DFT-HSE06 run on Sn8As6SeS (Immm) finished: calculated band gap = 0.0 eV
DFT-PBEsol run on Mg14YSn (Amm2), neutral carbon interstitial (C_i), 32-atom cell, from the pure elements finished: energy of formation = 0.5 eV
DFT-PBEsol run on La4IrZn3 (Fmmm) finished: density of states N(E) averaged over approximately EF ± 0.4 eV = 0.764 states/eV per atom
DFT-PBEsol run on Ba2MgF6(100) surface (I4/mmm), 8.0 Å film finished: valence band maximum below the vacuum level = 7.3 eV
DFT-HSE06 run on FeCoNi3Pt3 (C2/m) finished: aggregate compressional wave velocity VP = 4.433 km s⁻¹, S-wave velocity of the polycrystalline material = 2.158 km s⁻¹, elastic Debye temperature θD = 303.8 K
DFT (LDA) run on TaSn3SSe7 (P3m1) finished: density of states N(E) averaged over approximately EF ± 0.4 eV = 0.212 states/eV per atom
DFT-r2SCAN run on Nb2Rh3Ni3 (Pmmm), neutral rhodium on the nickel site (Rh_Ni) (next to 4 Nb, 2 Ni and 6 Rh), 32-atom cell finished: avg. 1NN radial relaxation around the defect (+ outward, − inward) = 0.028 angstrom, max. displacement of host atoms = 0.051 angstrom
DFT-PBEsol run on FeCo4 (P-6m2) finished: unit-cell edge length a = 2.447 angstrom, lattice parameter c = 19.97 angstrom
optB88-vdW run on Zr3V2C5 (C2/m), substitutional nitrogen impurity at the carbon site (N_C) (next to 3 V and 3 Zr), 1 in 15 finished: density of states N(E) averaged over approximately EF ± 0.4 eV = 0.387 states/eV per atom
DFT-r2SCAN run on WPt3Ni(110) surface (C2/c), 8.4 Å film finished: work function Φ = 5.1 eV
vdW-DF-C09 run on HCrO2 (Cc), neutral interstitial oxygen (O_i), 32-atom cell, from the pure elements (remark: doubtful: it includes the strain energy of another functional's geometry) finished: energy of formation = 2.5 eV
DFT-r2SCAN run on HfNb2Si2(101) surface (P4/mbm), 10.8 Å film finished: ⟨dNN⟩ = 2.552 angstrom, film thickness measured between the outermost atomic centers = 10.07 angstrom, shortest interatomic distance = 2.395 angstrom